DFT results

## [As(C$_2$H$_4$NO$_2$)(OH)$_2$] in water, seesaw, singlet, ligand bound by 1 amine N and 1 carboxyl O; ligand, in any protonation state: glycinate
B3LYP-D4/C-PCM with no outer waters results
As–N_amine bond distance: 2.067 Å
As–O(carboxyl) distance: 2.470 Å
length of the shortest As–OH bond: 1.797 Å
longest As–OH bond length: 1.830 Å